Calculated properties

With hybrid DFT (HSE06), we obtain for a (100) surface slab of CaPdBi (around 11 Å in thickness, indices relative to the ordered structure's axes, outermost Bi exchanged for In) a density of states within about 0.2 eV of the Fermi energy of 0.350 states/eV per atom.

Calculations on AgZn2Ga [P4/mmm] with r2SCAN+D4+SOC yield a density of states within about 0.2 eV of the Fermi energy of 0.258 states/eV per atom.

With HISS, we obtain for the (110) face of Y2ScCu3 [#123] (d_slab = 9.5 Å) a density of states within about 0.2 eV of the Fermi energy of 0.699 states/eV per atom.

Calculations on the (001) face of MnP-type RhSb (d_slab = 12.6 Å) with DFT (LDA) yield a density of states within about 0.2 eV of the Fermi energy of 0.442 states/eV per atom.

With DFT (PBEsol), we obtain for a (100) surface slab of Ta6Nb (t_film ≈ 10 Å, surface ∥ parent {210}_cubic, outermost Ta → Hf) a density of states within about 0.2 eV of the Fermi energy of 1.409 states/eV per atom.

Calculations on the (100) face of TiAu4 [#87] (d_slab = 12.9 Å) with DFT (r2SCAN) yield a density of states within about 0.2 eV of the Fermi energy of 0.511 states/eV per atom.

With DFT (r2SCAN), we obtain for CrNbCN [R3m] a density of states within about 0.2 eV of the Fermi energy of 0.184 states/eV per atom, a mean Fermi velocity ⟨v_F⟩ of 5.675 10⁵ m/s, an electron spin polarization in an energy window around E_F of -87.19 %, a polycrystalline shear modulus in the Voigt-Reuss-Hill approximation of 168.7 GPa, an isotropic Young's modulus in the Voigt–Reuss–Hill (VRH) scheme of 419.0 GPa and a C11 of 545.9 GPa.

With DFT (PBEsol), we obtain for the (010) face of Sc5ZrRh6 [#65] (d_slab = 13.5 Å) a density of states within about 0.2 eV of the Fermi energy of 0.643 states/eV per atom.

With DFT (r2SCAN), we obtain for the (100) face of YPt2GaSi [#129] (d_slab = 8.3 Å) a density of states within about 0.2 eV of the Fermi energy of 0.447 states/eV per atom.

Calculations on the (100) face of Ti2Pt3Zn [#12] (d_slab = 4.1 Å) with r2SCAN+rVV10 yield a density of states within about 0.2 eV of the Fermi energy of 0.614 states/eV per atom, an electron spin polarization in an energy window around E_F of 18.19 % and a largest on-site spin moment of 0.290 Bohr magnetons.

Calculations on the (11-20) face of Co3Cu [#166] (d_slab = 7.4 Å) with r2SCAN+rVV10 yield a density of states within about 0.2 eV of the Fermi energy of 0.784 states/eV per atom, an electron spin polarization in an energy window around E_F of -55.95 % and a largest on-site spin moment of 2.085 Bohr magnetons.

With DFT (PBEsol), we obtain for Mn2CoAl2B2 [#65] a density of states within about 0.2 eV of the Fermi energy of 0.479 states/eV per atom, an electron spin polarization in an energy window around E_F of 24.26 %, a polycrystalline shear modulus in the Voigt-Reuss-Hill approximation of 147.4 GPa, an isotropic Young's modulus in the Voigt–Reuss–Hill (VRH) scheme of 361.4 GPa, a largest on-site spin moment of 0.330 Bohr magnetons and a ν (Hill average) of 0.226.

Calculations on a (110) film of Pd5Sn (about 9 Å thick ({111} on the underlying cubic axes)) with DFT (PBEsol) yield a density of states within about 0.2 eV of the Fermi energy of 0.828 states/eV per atom.

With hybrid DFT (HSE06), we obtain for the (100) surface of LaBi3 [I4/mmm] (11.8 Å film) a density of states within about 0.2 eV of the Fermi energy of 0.448 states/eV per atom.

With HSEsol, we obtain for a (001) surface slab of Au5Ag6Ga (approximately 12 Å in thickness, {110}-oriented in the parent tetragonal frame, lithium in place of the outermost silver) (remark: doubtful) a density of states within about 0.2 eV of the Fermi energy of 0.275 states/eV per atom.

With DFT (r2SCAN), we obtain for the (001) surface of Sr2Au [Pnnm] (4.5 Å film) a density of states within about 0.2 eV of the Fermi energy of 0.852 states/eV per atom.

Calculations on the (101) face of SrCu4Sn2 [#140] (d_slab = 8.4 Å) with hybrid DFT (HSE06) yield a density of states within about 0.2 eV of the Fermi energy of 0.303 states/eV per atom.

With rev-vdW-DF2, we obtain for a 2D form of Nb2MoTe6 [#12] (number of layers: 1) a density of states within about 0.2 eV of the Fermi energy of 0.397 states/eV per atom.

Calculations on YNpSb2 [#123] with WC yield a density of states within about 0.2 eV of the Fermi energy of 2.008 states/eV per atom, a mean Fermi velocity ⟨v_F⟩ of 0.892 10⁵ m/s, an electron spin polarization in an energy window around E_F of 92.93 % and a largest on-site spin moment of 3.622 Bohr magnetons.

With DFT (PBEsol), we obtain for the (100) face of BaAu4As2 [#12] (d_slab = 4.0 Å) a density of states within about 0.2 eV of the Fermi energy of 0.584 states/eV per atom.

Calculations on the (110) face of RhCo4Ga5 [#123] (d_slab = 4.1 Å) with DFT (r2SCAN) yield a density of states within about 0.2 eV of the Fermi energy of 0.429 states/eV per atom, an electron spin polarization in an energy window around E_F of -2.76 % and a largest on-site spin moment of 1.667 Bohr magnetons.

Calculations on the (10-10) face of TaIrRh [#194] (d_slab = 3.8 Å) with rMS-RPBEl yield a density of states within about 0.2 eV of the Fermi energy of 0.809 states/eV per atom.

Calculations on the (10-10) face of MnNi3Ga2 [#164] (d_slab = 10.5 Å) with vdW-DF2 yield a density of states within about 0.2 eV of the Fermi energy of 0.644 states/eV per atom, an electron spin polarization in an energy window around E_F of -21.12 % and a largest on-site spin moment of 3.277 Bohr magnetons.

Calculations on the (110) face of AgCu4 [#123] (d_slab = 7.6 Å) with DFT (LDA) yield a density of states within about 0.2 eV of the Fermi energy of 0.320 states/eV per atom.